We ran HSE06 hybrid DFT on a sodium substitutional (NaW) (14-fold site) in β-W (substituted fraction x = 1/32) and found that its ΔE_sub is 4.95 eV.

We ran HSE06 hybrid DFT on the (010) surface of Sc5SeS5 [P-1] (5.5 Å film) and found that its density of states N(E) averaged over approximately E_F ± 0.2 eV is 0.286 states/eV per atom.